First-principles data

- CoIr deposited on a-ZrO2: r2SCAN meta-GGA (remark: a learned potential made the glass) Φ_m,vac (separated metal slab) 4.83 eV, work of separation with slabs frozen at the interface geometry 2.34 J m-2